{"formula": "PrHfSbO6", "sg": "P312", "case": "(2-1-12) surface", "xc": "r2SCAN meta-GGA", "specific surface energy [J/m^2]": 1.18}
{"formula": "La3Ge2Cl", "sg": "C2/m", "case": "(001) face", "xc": "r2SCAN meta-GGA", "specific surface energy [J/m^2]": 0.77}
{"formula": "MgY2Te4", "sg": "Fd-3m", "case": "(311) face", "xc": "r2SCAN meta-GGA", "specific surface energy [J/m^2]": 0.53}
{"formula": "MgLa3N", "sg": "Pm-3m", "case": "(210) face", "xc": "r2SCAN meta-GGA", "specific surface energy [J/m^2]": 0.89}
{"formula": "RhGeS", "sg": "P2_1/c", "case": "(11-1) face", "xc": "r2SCAN meta-GGA", "specific surface energy [J/m^2]": 1.21}
{"formula": "antifluorite beryllium carbide", "case": "(111) face", "xc": "r2SCAN meta-GGA", "specific surface energy [J/m^2]": 1.52}
{"formula": "Pd5B", "sg": "P2_1/c", "case": "(021) face", "xc": "r2SCAN meta-GGA", "specific surface energy [J/m^2]": 1.67}
{"formula": "Cu7Ag", "sg": "Fm-3m", "case": "(110) surface", "xc": "r2SCAN meta-GGA", "specific surface energy [J/m^2]": 1.58}
{"formula": "D03 W3Ta", "case": "(331) face", "xc": "r2SCAN meta-GGA", "specific surface energy [J/m^2]": 3.66}
{"formula": "IrRa2O5", "sg": "Pnma", "case": "(101) face", "xc": "r2SCAN meta-GGA", "specific surface energy [J/m^2]": 0.54}
{"formula": "Ag2SrSe2", "sg": "P-3m1", "case": "(10-12) face", "xc": "r²SCAN+rVV10", "specific surface energy [J/m^2]": 0.54}
{"formula": "CuPd7", "sg": "Fm-3m", "case": "(331) face", "xc": "r2SCAN meta-GGA", "specific surface energy [J/m^2]": 1.76}